DFT results

formula; symmetry; functional; band-gap ZPR (fixed lattice) [meV]; vibrational correction to Eg at 300 K and fixed lattice constants [meV]
RaTe3; P-421m; PBEsol's harmonic phonons; -47; -168